formula  symmetry  case  theory  remark  gallium-69 contact hyperfine constant [MHz]  ⁶⁹Ga anisotropic hyperfine parameter b (A∥ = a + 2b) [MHz]
ZB gallium arsenide  -  gallium antisite on the arsenic site next to an arsenic vacancy, charge 0, spin 1/2, about C1 symmetry, nucleus: Ga with 4 Ga at 2.41 to 2.58 Å, part of the defect and with the most spin  r²SCAN on HSE06 geometries  the isotropic part lacks core polarization; in a test radical the isotropic part was over 25% off the all-electron value  -79.6  72.4
hexagonal gallium nitride  -  gallium-site germanium next to fluorine at an interstitial site, charge +1, spin 1/2, about C1 symmetry, nucleus: Ga with 4 N at 1.94 to 1.96 Å, 1.95 Å from the atom with the most spin  r²SCAN on HSE06 geometries  this charge is never the stable one; the isotropic part lacks core polarization; in a test radical the isotropic part was over 25% off the all-electron value  -71.7  -2.25
beta-Ga2O3  C2/m  C on O's site next to Mg on Ga's site, charge 0, spin 1/2, on the O site with 3 Ga at a mean 1.91 Å and the Ga site with 6 O at a mean 2.00 Å, about C1 symmetry, nucleus: Ga with 5 O at 1.97 to 2.08 Å and 1 C at 2.02 Å, 2.02 Å from the atom with the most spin  DD-PBE0 on HSE06 geometries  the isotropic part lacks core polarization  -44.7  7.02
cubic gallium phosphide  -  gallium-site silicon next to a phosphorus vacancy, charge +1, spin 1/2, about Cs symmetry, nucleus: Ga with 3 P at 2.38 to 2.44 Å, 3.65 Å from the atom with the most spin, mean of 2 alike  DD-PBE0 on HSE06 geometries  this charge is never the stable one; the isotropic part lacks core polarization  372  15.7
monoclinic zirconia  P2<sub>1</sub>/c  oxygen-site carbon next to zirconium-site gallium, charge +2, spin 1/2, on the O site with 3 Zr at a mean 2.09 Å, about C1 symmetry, nucleus: Ga with 1 C at 1.90 Å and 4 O at 1.93 to 2.04 Å, part of the defect, 1.9 Å from the atom with the most spin  HSE06  the isotropic part lacks core polarization  307  15.1
rutile SnO2  P42/mnm  Ga on Sn's site next to a vacancy of O, charge +2, spin 1/2, about Cs symmetry, nucleus: Ga with 5 O at 1.84 to 2.19 Å, part of the defect, 2.19 Å from the atom with the most spin  HSE06  the isotropic part lacks core polarization  -28.9  -1.07